First-principles data

According to r2SCAN, triclinic Ag₃AuCd₂O₈ (space group #2) has an electron effective mass m* of 2.84 m₀.